DFT results

Within PBEsol, CdZrF6 in Fm-3m is found to have a theoretical lowest direct bandgap of 6.335 eV.
Within MACE-MPA-0+D3(BJ) (machine-learned potential), the neutral point defect V_S (site 3 of 3) in BaSbGaS4 in P2_1/m (28-atom cell, from the pure elements) is found to have a ΔE_f of 2.01 eV.
BaIrGe3 in I4mm was studied in optB88-vdW, where its electronic DOS in a window of about ±0.4 eV centered on the Fermi energy equals 0.387 states/eV per atom.
Within r2SCAN, a tetragonal Sr2FeMoO6(100) slab in I4/m (8.3 Å film) (remark: doubtful) is found to have a magnetic moment of 0.40 Bohr magnetons per atom.
ZrSnS4 in P2_1/m was studied in r²SCAN+rVV10 (remark: doubtful: it includes the strain energy of another functional's geometry), where its E_f equals -1.20 eV atom⁻¹.
Within BEEF-vdW, TiMnRhGe in F-43m (remark: doubtful: the gap is so narrow that the bands may be inverted) is found to have an electron band mass of 1.39 mₑ.
Within PET-OMat-S (machine-learned potential), MgNbPt2 in P4/mmm (remark: without LO-TO splitting) is found to have a highest-frequency Γ mode without LO–TO splitting of 298 cm-1.
LaFeAl11 in P-1 was studied in PBEsol, where its electronic DOS in a window of about ±0.4 eV centered on the Fermi energy equals 0.468 states/eV per atom.